Simulation summary

the Cd3ZnBe2S6 (107) surface (I-42d, tetragonal) was studied in r2SCAN+rVV10 (remark: may be polar), where its surface formation energy equals 0.82 J/m2.
Within DFT (r2SCAN), the MnCo3NiAl5 (11-20) surface (R3m, rhombohedral) is found to have a vacuum work function of 4.70 eV.
NbS2I2 (C2/m, monoclinic) was studied in r2SCAN+D4, where its formation energy from the elements equals -0.78 eV/atom.
SrPd2As2 (I4/mmm, tetragonal) was studied in DFT (r2SCAN), where its modulus of rigidity (G) equals 30 GPa and its Young's modulus equals 82 GPa.
Within r2SCAN+rVV10, CsSn7Se8S6 (P-3, trigonal) is found to have a B0 of 17 GPa.
Cu4Zn2InO8 (I4/mmm, tetragonal) was studied in DFT (r2SCAN), where its average volume per atom equals 13.1 Å³/atom.
Within r2SCAN+rVV10, Cd8BeTe9 (C222, orthorhombic) is found to have a crystal density of 6.40 g cm⁻³, an energy relative to competing phases of 107 meV per atom and an E_coh of 2.45 eV/atom.
Ga6ThTe8 (P-3m1) was studied in r2SCAN+D4, where its net spin moment equals 0.00 Bohr magnetons per atom.
A hydrogen interstitial in AgHg2BSe4 (I-4, tetragonal) was studied in a hydrogen-like model (on r2SCAN's band mass) (remark: a hydrogen-like estimate), where its EC − ED equals 0.00 eV and its deepest defect level measured from the nearest band edge equals 0.00 eV.
Within DFT (r2SCAN), NaTa3N4 (P63/mmc) (remark: the magnetic order is undecided) is found to have a maximum local magnetic moment of 0.15 Bohr magnetons, a Js of 0.00 T, an unsigned degree of spin polarisation at EF of 0.00 % and an energy by which FM order is favored over the best competing order of -2.1 meV per magnetic atom.
Within HSE06 without spin-orbit coupling, averaged at 300 K, over all directions, ZnAl2As2Te (Cmc21, orthorhombic) (carriers: holes) is found to have an average hole effective mass (HSE06, no SOC) of 0.60 m₀.
Ba2YOsO6 (Fm-3m, cubic) was studied in DFT (r2SCAN), where its crystal density equals 7.36 g cm⁻³, its energy relative to competing phases equals -100 meV per atom and its E_coh equals 6.11 eV/atom.
Within DFT (r2SCAN), the (111) surface of CaPd2Ga2 (Fddd) is found to have a surface formation energy of 0.87 J/m2.
Within DFT (r2SCAN), the CsAgZrS3 (10-1) surface (P21/m, monoclinic) is found to have a surface formation energy of 0.27 J/m2.
the KLi2VTe4 (100) surface (I-42m, tetragonal) was studied in r2SCAN+rVV10, where its ionization potential (IP) equals 5.59 eV.
CaHo2MgSe4 (I4/mmm, tetragonal) was studied in DFT (r2SCAN), where its modulus of rigidity (G) equals 42 GPa and its Young's modulus equals 106 GPa.